Task: estimate the MACE-MPA-0 (machine-learned potential) result for Ga7NP3As3 (R3m).
Answer: C44 32.07 GPa, Hill-averaged Poisson ratio 0.312, Vickers hardness HV from an empirical formula 4.868 GPa, vL (polycrystal) 5.019 km s⁻¹, polycrystalline transverse sound velocity 2.623 km s⁻¹ and Debye temperature from elastic constants 317.9 K